Simulation summary

Formula; Symmetry; System; experiment; Method; Remark; Result
CuInTe2 (copper indium telluride); Pmn21, No. 31; -; CuInTe2 (I-42d): electron mass = 0.155 m_e (density-of-states, n-type, carrier concentration vs temperature); HSE06; -; mean electron mass 0.06 electron masses
RbMo3Se3; P63/m, No. 176; (0001) surface, thickness t = 11.2 Å; -; r2SCAN+D3(BJ)-ATM; -; work function 4.35 eV
Rb3WO3F3; R3, No. 146; N_O, 1-in-9 replacement; -; HSE06; -; "calculated widest gap near the Fermi level 2.706 eV; calculated gap between filled and empty levels 2.111 eV; net spin moment of the cell 1 μB"
BaGa2Si2; Cmcm; -; -; r²SCAN; -; "lattice constant a 4.281 Å; lattice constant b 10.74 Å; lattice constant c 9.972 Å; density 4.821 g/cm³; mean distance to the nearest neighbour 2.630 Å; shortest distance between two atoms 2.413 Å"
La3Ag4Sn2Ge2; C2/m, No. 12; (110) surface, thickness t = 19.4 Å; -; MACE-MPA-0 (machine-learned potential); -; surface energy 0.88 J/m²
Nb2Pd; I4/mcm, No. 140; (100) surface, thickness t = 6.3 Å; -; PBEsol; -; surface energy 2.17 J/m²
TiNi2CuAl2; Amm2, No. 38; -; -; PBEsol; -; calculated band gap 0.00 eV
MgHgS2; Pna21; -; -; HSE12s; -; calculated band gap 2.46 eV
SrCuGe; P213, No. 198; (001) surface, thickness t = 9.7 Å; -; r²SCAN; -; calculated band gap 0.00 eV
Mg3Ag2Ga4Al2; P-3m1; (0001) surface, 12.2 Å film; -; LDA; -; density of states within about 0.2 eV of the Fermi level 0.328 states/eV per atom
Cd2Sn3ZnO6; Cm, No. 8; neutral Cd_Sn (site 3 of 3), cell size N_atoms = 24; -; r2SCAN+D3(BJ); -; "mean outward shift of the defect site's first shell of neighbours 0.240 Å; largest shift of a host atom 0.631 Å"
NaLi3NpO5; Cm, No. 8; -; -; MACE-MPA-0 (machine-learned potential); -; "transverse speed of sound in a polycrystal 2.330 km/s; elastic Debye temperature 345.3 K"
NaO2Br; P21/c, No. 14; (010) surface, thickness t = 17.0 Å; -; r2SCAN+SOC; -; ionization potential 4.71 eV
La3ScSn12; P4/mmm, No. 123; neutral N_i, supercell size: 32 atoms, reference: pure elements; -; AM05; doubtful: it includes the strain energy of another functional's geometry; defect formation energy -0.04 eV
Tl2ZrF6; P-3m1, No. 164; (10-10) surface, thickness t = 21.0 Å; -; AM05; -; surface energy 0.10 J/m²
Ga2SnI6; R3, No. 146; -; -; HISS; doubtful; mean electron mass 0.52 electron masses
LaSAt; R-3m, No. 166; neutral La_i, cell size N_atoms = 24; -; HSE06+D3(BJ); -; "calculated widest gap near the Fermi level 2.528 eV; calculated gap between filled and empty levels 0.000 eV"
SrLa4Pt4; -; (100)-oriented film, ≈10-Å-thick layer with the outermost La substituted by Y, indices in the ordered crystal's lattice basis; -; rVV10; -; density of states within about 0.2 eV of the Fermi level 0.675 states/eV per atom
ordered Cd0.4Zn0.6Se; R3m, No. 160; Bi_Cd (site 2 of 2), 1-in-6 replacement; -; HSE06; -; calculated gap between filled and empty levels 0.000 eV
TiW2NbO8; Pmm2, No. 25; Ta_W (site 2 of 2), 1-in-4 replacement; -; optB86b-vdW; -; density of states within about 0.4 eV of the Fermi level 0.445 states/eV per atom
CoNi2Zn; I4/mmm, No. 139; (100) surface, thickness t = 7.1 Å; -; r2SCAN+rVV10; -; net moment 0.68 μB per atom
Pt9Zn2Sn; P4/mmm, No. 123; neutral Va_Zn, cell size N_atoms = 24; -; r²SCAN; -; "mean outward shift of the defect site's first shell of neighbours -0.021 Å; largest shift of a host atom 0.039 Å"
PtTe2; P-3m1; -; -; r2SCAN+SOC; -; density of states within about 0.4 eV of the Fermi level 0.382 states/eV per atom
YPtAu2; I-4m2, No. 119; neutral Pt_i, cell size N_atoms = 36; -; r2SCAN-L; -; density of states within about 0.4 eV of the Fermi level 0.375 states/eV per atom